Within PBEsol+U, Na3CuO2 (R-3c, rhombohedral) is found to have a volume per atom of 14.5 A^3/atom.